Calculations on H2MnO2 (#12) with rev-vdW-DF2 yield a net magnetic moment μ of 0.0 μB/atom.